According to PBEsol, ScTeH (space group P-6m2) has a formation energy from the elements of -1.0 eV/atom.